Calculated properties

Q: What does r2SCAN give for one Cl atom captured by the W monovacancy in WN in Pm-3m, no. 221 (Cl next to 3 W and 7 N, host N displaced off the lattice sites)?
A: The smallest ħω of the three localized Cl modes in a rigid host lattice is 25 meV, the energy quantum of the second-highest of the three localised chlorine vibrations with the host held fixed is 37 meV and the energy of the highest of the three local vibrational modes of Cl in a frozen host lattice is 58 meV.